{"formula": "Ge6V6Y", "sg": "Immm", "xc": "DFT-r2SCAN", "n(Y 4d) per atom summed over filled states": 2.4, "normalized first moment of the occupied Y 4d projected density of states about EF [eV]": -2.65, "n(V 3d) per atom summed over filled states": 4.0, "normalized first moment of the occupied V 3d projected density of states about EF [eV]": -1.57, "n(Ge 4s) per atom summed over filled states": 1.4, "normalized first moment of the occupied Ge 4s projected density of states about EF [eV]": -8.70}
{"formula": "AtCuFeO6", "sg": "P4_2nm", "xc": "r2SCAN+U", "Fermi-level DOS including spin-orbit effects [per eV per atom]": 0.18}
{"formula": "F12PuRb2Zn3", "sg": "C2/m", "xc": "r2SCAN+U", "EFG Vzz (Rb) [×10²¹ V/m²]": 2.37, "EFG asymmetry parameter η at the Rb site": 0.09, "magnitude of the Rb quadrupole coupling constant [MHz]": 7.66, "highest pure quadrupole resonance frequency of rubidium [MHz]": 3.84}
{"formula": "Ba2Ga5Ru2", "sg": "P4/mmm", "xc": "DFT-r2SCAN", "EFG Vzz (Ru) [×10²¹ V/m²]": 2.19, "EFG asymmetry parameter η at the Ru site": 0.00, "magnitude of the Ru quadrupole coupling constant [MHz]": 24.3, "highest pure quadrupole resonance frequency of ruthenium [MHz]": 7.30}